Simulation summary

| crystal | symmetry | case | method | remark | result |
|---|---|---|---|---|---|
| SnSe/BiTeI vdW heterojunction | - | - | r²SCAN+rVV10 with HSE06 band edges | unreliable, as it has next to no gap | CBO (top layer relative to the bottom layer) 2.087 eV |
| Hf4Fe3Ir | Pmmm | - | r²SCAN + spin-orbit coupling | - | magnetocrystalline anisotropy constant 0.58 MJ/m³; E_MAE 0.16 meV per magnetic atom |
| AuTeSe | P3m1 | - | r²SCAN+rVV10 | - | Vzz at the Au nucleus 4.17 ×10²¹ V/m²; EFG asymmetry parameter η at the Au site 0.00; abs(CQ) for Au 55.1 MHz; highest ν_NQR(Au) 27.6 MHz |
| Mn4Pd5In | Pmmm | - | r²SCAN + spin-orbit coupling | - | E_MAE 0.049 meV per magnetic atom |
| ScAl3N4 | Cm | Mg on Sc's site, in the growth that favours it most | r²SCAN with HSE06 band edges | - | ΔEf(q = 0) with the Fermi energy at the VBM 1.02 eV |
| Ba3AgIn | Cmcm | - | r²SCAN+rVV10 | - | Vzz at the Ag nucleus 1.62 ×10²¹ V/m²; EFG asymmetry parameter η at the Ag site 0.62; Vzz at the In nucleus 3.86 ×10²¹ V/m²; EFG asymmetry parameter η at the In site 0.28; abs(CQ) for In 72.1 MHz; highest ν_NQR(In) 11.9 MHz |
| Cu₂ZnGeTe₃S | Cm | - | r²SCAN+rVV10 | - | rms atomic displacement of copper per Cartesian direction at 298 K 0.124 Å; rms atomic displacement of zinc per Cartesian direction at 298 K 0.118 Å; rms atomic displacement of germanium per Cartesian direction at 298 K 0.096 Å; rms atomic displacement of tellurium per Cartesian direction at 298 K 0.099 Å; rms atomic displacement of sulfur per Cartesian direction at 298 K 0.099 Å |
| Ba₃(BO₃)P | P6₃/mmc | oxygen-on-phosphorus antisite (OP) | r²SCAN with HSE06 band edges | - | classical barrier for nonradiative hole capture in charge state 0 0.11 eV |
| Ba₆RhP | R-3 | - | r2SCAN | - | DOS at EF 0.52 per eV per atom |
| Mn₅SiB₂ | I4/mcm | neutral missing silicon atom (VSi), Si-rich | r2SCAN | ends as B on Si's site beside a vacancy of B | formation energy E_f 2.55 eV |
| CoPtGe | P21/m | - | r2SCAN | - | Curie temp. 265 K |
| Na₁₄Cd₂O₉ | P-3 | free holes | HSE06 + spin-orbit coupling | The holes are so heavy that they may hop rather than move in bands, which the calculation assumes | maximum PF/τ at 300 K 6.9 ×10¹⁰ W/(m K² s); maximum PF/τ at 600 K 8.4 ×10¹⁰ W/(m K² s); maximum PF/τ at 900 K 8.7 ×10¹⁰ W/(m K² s) |
| B-tantala | C2/c | arsenic-on-tantalum substitution (AsTa), growth conditions giving the lowest defect formation energy | r²SCAN with HSE06 band edges | - | ΔEf(q = +2) with the Fermi energy at the VBM 0.58 eV; ΔEf(q = +1) with the Fermi energy at the VBM 0.97 eV |
| Sc₅IrAu₂ | Pbam | - | r2SCAN | - | Vzz at the Ir nucleus 38.4 ×10²¹ V/m²; EFG asymmetry parameter η at the Ir site 0.98; abs(CQ) for Ir 758 MHz; highest ν_NQR(Ir) 436 MHz; Vzz at the Au nucleus -30.3 ×10²¹ V/m²; EFG asymmetry parameter η at the Au site 0.67 |
| MgCu2-type ScNi₂(110)/orthorhombic Sr₂Nb₂O₇(010) contact | - | - | r²SCAN+rVV10 with HSE06 band edges | this method failed a lab check: a barrier's change between two metals on one substrate | electron barrier height 0.07 eV |
| Ba₆RhSb₂ | P-62m | - | r²SCAN+rVV10 | - | Vzz at the Rh nucleus 8.93 ×10²¹ V/m² |
| Nb₃RhIr₂ | P4/mmm | 193Ir Mössbauer effect | r2SCAN | - | Ir Mössbauer ΔEQ 0.84 mm/s; Vzz at the Ir nucleus 5.44 ×10²¹ V/m²; EFG asymmetry parameter η at the Ir site 0.00 |
| AgCuIn₂Se₄ | I-42m | - | HSE06 + spin-orbit coupling | - | undoped Seebeck coefficient at 300 K in the density-of-states scattering model -976 uV/K; undoped Seebeck coefficient at 600 K in the density-of-states scattering model -478 uV/K; undoped Seebeck coefficient at 900 K in the density-of-states scattering model -308 uV/K |
| Cu₃Au₃Zn | P6₃/m | 197Au Mössbauer effect | r2SCAN | - | Au Mössbauer ΔEQ -0.49 mm/s; Vzz at the Au nucleus -4.52 ×10²¹ V/m²; EFG asymmetry parameter η at the Au site 0.39 |
| La2Ir3Si | R-3m | - | r2SCAN | - | abs(CQ) for Ir 414 MHz; highest ν_NQR(Ir) 223 MHz; Vzz at the Si nucleus -0.34 ×10²¹ V/m² |
| ZnPt₂RhO₆ | Cmmm | - | r2SCAN | - | θCW 21 K |
| ScMgPt | Pnma | - | r2SCAN | - | Vzz at the Pt nucleus 10.6 ×10²¹ V/m²; EFG asymmetry parameter η at the Pt site 0.77 |
| alpha-lead(IV) oxide | - | - | HSE06 + spin-orbit coupling | - | σcc/τ at zero doping and T = 300 K 0.028 ×10¹⁸ per Ω m s; σcc/τ at zero doping and T = 600 K 0.80 ×10¹⁸ per Ω m s; σcc/τ at zero doping and T = 900 K 3.0 ×10¹⁸ per Ω m s |
| 4H SiC(0001)A deposited on orthorhombic Ag₂SeO₄(001) | - | - | r²SCAN+rVV10 | - | W_sep 3.73 J m-2; minimum distance across the interface d_min 1.42 Å |